First-principles data

## Zn2PN3 (space group Cmc21), uniaxial strain ε = -2% along [100]
WC results
computed min. direct gap: 3.336 eV